Computed values

## HfSiO4 in I41md
PBEsol results
ρ_calc: 7.395 g/cm^3
average nearest-neighbor distance: 1.808 Å
a: 6.381 Å
lattice parameter c: 5.968 Å
avg. distance from Hf to its 6 NNs: 2.050 Å
expt.: HfSiO4 (hafnon (zircon type), I41/amd): density 6.97 g/cm³

## BaSr₃Cl₈ in Pm3̄m
PBEsol results
ρ_calc: 3.316 g/cm^3
average nearest-neighbor distance: 3.017 Å
a: 6.996 Å
avg. distance from Sr to its 8 NNs: 3.010 Å
avg. distance from Ba to its 8 NNs: 3.088 Å

## Cs₂SnPbCl₆ in P4/mmm
PBEsol results
ρ_calc: 3.876 g/cm^3
average nearest-neighbor distance: 2.997 Å
avg. distance from Pb to its 6 NNs: 2.803 Å
avg. distance from Sn to its 6 NNs: 2.761 Å

## Mg₄AsBrCl₄ in Amm2
r2SCAN results
ρ_calc: 2.579 g/cm^3
average nearest-neighbor distance: 2.505 Å
a: 5.241 Å
b lattice parameter: 13.21 Å
lattice parameter c: 7.326 Å
avg. distance from Cl to its 3 NNs: 2.533 Å

## Pd3Sb4 in C2/m
PBEsol results
ρ_calc: 9.104 g/cm^3
average nearest-neighbor distance: 2.710 Å
a: 12.74 Å
b lattice parameter: 4.223 Å
lattice parameter c: 5.704 Å
∠(a, c) of the conventional cell: 106.5 degrees

## Mg₅ZnSi₂O₁₀ in C2/m
PBE results
ρ_calc: 3.453 g/cm^3
average nearest-neighbor distance: 1.814 Å
a: 9.202 Å
b lattice parameter: 9.111 Å
lattice parameter c: 4.624 Å
∠(a, c) of the conventional cell: 90.09 degrees

## Ge2BiSb3Te5Se3 in Cm
PBEsol results
ρ_calc: 6.325 g/cm^3
average nearest-neighbor distance: 2.732 Å
a: 13.02 Å
b lattice parameter: 5.930 Å
lattice parameter c: 11.88 Å
∠(a, c) of the conventional cell: 114.2 degrees

## Ba₂NbRuO₆ in Fm3̄m
PBE results
ρ_calc: 6.939 g/cm^3
average nearest-neighbor distance: 2.191 Å
a: 8.145 Å
avg. distance from Nb to its 6 NNs: 2.012 Å
avg. distance from Ru to its 6 NNs: 2.060 Å

## CsRbSBr₃I₃ in R3m
PBEsol results
ρ_calc: 4.533 g/cm^3
average nearest-neighbor distance: 2.863 Å
a: 7.737 Å
lattice parameter c: 18.46 Å
avg. distance from Cs to its 12 NNs: 3.838 Å
avg. distance from Rb to its 12 NNs: 3.837 Å

## Rb₂SnBrCl₅ in I4mm
PBE results
ρ_calc: 3.090 g/cm^3
average nearest-neighbor distance: 2.772 Å
a: 7.470 Å
lattice parameter c: 10.53 Å
nearest-neighbor distance averaged over Cl atoms: 2.477 Å
nearest-neighbor distance averaged over Br atoms: 2.633 Å

## TiAlGa₂O₆ in R3
PBEsol results
ρ_calc: 5.315 g/cm^3
average nearest-neighbor distance: 1.917 Å
a: 4.991 Å
lattice parameter c: 13.48 Å
avg. distance from Al to its 6 NNs: 1.925 Å
avg. distance from Ga to its 6 NNs: 2.025 Å

## Au2P3TeI2 in Pm
PBE results
ρ_calc: 6.311 g/cm^3
average nearest-neighbor distance: 2.559 Å
a: 4.490 Å
b lattice parameter: 3.698 Å
lattice parameter c: 13.87 Å
∠(a, c) of the conventional cell: 97.32 degrees

## W₂Mo₂SeSTe₆ in Pm
rev-vdW-DF2 results
ρ_calc: 8.265 g/cm^3
average nearest-neighbor distance: 2.607 Å
a: 5.977 Å
b lattice parameter: 3.457 Å
lattice parameter c: 13.97 Å
∠(a, c) of the conventional cell: 91.29 degrees

## AsSbSTe₂ in C2/m
PBE+D3(BJ) results
ρ_calc: 5.980 g/cm^3
average nearest-neighbor distance: 2.687 Å
a: 19.16 Å
b lattice parameter: 4.048 Å
lattice parameter c: 6.986 Å
∠(a, c) of the conventional cell: 97.19 degrees

## Sn₇Si in P4̄3m
PBE results
ρ_calc: 5.183 g/cm^3
average nearest-neighbor distance: 2.753 Å
a: 6.505 Å
avg. distance from Si to its 4 NNs: 2.688 Å
avg. distance from Sn to its 4 NNs: 2.837 Å

## Pt₂Cu₂Te₃S in I4/mmm
r2SCAN results
ρ_calc: 9.865 g/cm^3
average nearest-neighbor distance: 2.617 Å
a: 5.370 Å
lattice parameter c: 10.88 Å
avg. distance from Te to its 6 NNs: 2.726 Å
avg. distance from S to its 6 NNs: 2.622 Å

## K3AgH2N2 in R3m
PBE results
ρ_calc: 2.742 g/cm^3
average nearest-neighbor distance: 1.854 Å
a: 4.588 Å
lattice parameter c: 25.43 Å
nearest-neighbor distance averaged over K atoms: 2.664 Å
nearest-neighbor distance averaged over Ag atoms: 2.661 Å

## InGa₂SbAs₂ in C2
r2SCAN results
ρ_calc: 5.471 g/cm^3
average nearest-neighbor distance: 2.543 Å
avg. distance from Ga to its 4 NNs: 2.533 Å

## BaSrHf₂O₆ in P4/mmm
PBEsol results
ρ_calc: 8.017 g/cm^3
average nearest-neighbor distance: 2.232 Å
a: 5.835 Å
lattice parameter c: 4.124 Å
avg. distance from Hf to its 6 NNs: 2.063 Å

## Sr₃Zn₆As₂PSb₃ in P31m
PBEsol results
ρ_calc: 5.584 g/cm^3
average nearest-neighbor distance: 2.665 Å
a: 7.469 Å
lattice parameter c: 7.395 Å
avg. distance from As to its 4 NNs: 2.601 Å
avg. distance from P to its 4 NNs: 2.503 Å

## Al₄SnGeSi₂O₁₄ in Cm
PBE results
ρ_calc: 3.931 g/cm^3
average nearest-neighbor distance: 1.734 Å
a: 10.11 Å
b lattice parameter: 7.832 Å
lattice parameter c: 6.472 Å
∠(a, c) of the conventional cell: 107.2 degrees

## NdYTa2O8 in P2
PBEsol results
ρ_calc: 7.987 g/cm^3
average nearest-neighbor distance: 1.987 Å
a: 5.153 Å
b lattice parameter: 5.506 Å
lattice parameter c: 5.337 Å
∠(a, c) of the conventional cell: 96.95 degrees

## Cd₃HgTeS₃ in Cm
PBEsol results
ρ_calc: 5.833 g/cm^3
average nearest-neighbor distance: 2.564 Å
a: 15.68 Å
b lattice parameter: 4.260 Å
lattice parameter c: 7.319 Å
∠(a, c) of the conventional cell: 117.5 degrees

## Hf5ZrCN5 in Cm
r2SCAN results
ρ_calc: 12.56 g/cm^3
average nearest-neighbor distance: 2.245 Å
a: 14.02 Å
b lattice parameter: 3.214 Å
lattice parameter c: 6.426 Å
∠(a, c) of the conventional cell: 103.3 degrees